DFT results

The Al–Al complex (Al$_{Si}$–Al$_{Si}$) in 4H-silicon carbide (4H polytype, charge -1, spin 1/2, on the hexagonal site of Si and the hexagonal site of Si, about Cs symmetry, nucleus: C with 4 Si at 1.87 to 1.89 Å, 2.99 Å from the atom with the most spin, mean of 2 alike) was studied in DD-PBE0 on HSE06 geometries, where its isotropic ¹³C hyperfine coupling a equals 1.36 MHz, its axial ¹³C hyperfine coupling b (A∥ = a + 2b) equals 2.56 MHz and its net spin on the atom (in its Voronoi cell) equals 0.021 electrons.

Within r2SCAN+rVV10, the reaction Ti-O + H2S → Ti-SH + H-O of one molecule with one Ti-O bond in TiO$_2$ in non-crystalline form (breaking one 1.88 Å bond, chosen for its low saddle-point energy, between an attacked Ti with 6 O ligands and a leaving O linking 3 Ti at 94° and 131° to the bond) (remark: this method missed its lab check on reaction energies; a learned potential made the glass; other bonds change too; the search is unsure in glasses with a metal; the attacked bond doesn't fully break; includes a lasting rearrangement of the glass) is found to have a reaction energy (from the free gas and the empty glass, negative if favourable) of 0.26 eV.

Within HSE06 on r2SCAN geometries, an O atom (bonded to 3 Ga; to 2 Ga without the defect; 2.34 Å from the defect) at interstitial H (charge -1; as H on metal; nearest metals Ga at 1.6 Å, Ga at 1.6 Å, Ga at 2.5 Å, Ga at 3.1 Å and Ga at 3.3 Å) in amorphous In-Ga-Zn oxide (In:Ga:Zn = 1:4:1) (remark: such values missed their lab check; a learned potential made the glass; usually not the lowest form at this charge; includes a lasting rearrangement of the glass) is found to have a quadrupole coupling C_Q of ¹⁷O of 4.11 MHz.

an O vacancy near the interface of Al2O3 on In0.5Ga0.5As(110) (0.8 Å into the amorphous Al2O3 from interface 2, the lower (110) face of In0.5Ga0.5As against Al2O3, at a site bonded to 2 Al + 1 Ga, Fermi level at the VBM of In0.5Ga0.5As, against O2 molecules) was studied in HISS (remark: one site in one model; not converged with the cell's size; not checked against measurements), where its formation energy (charge -2) equals 8.33 eV.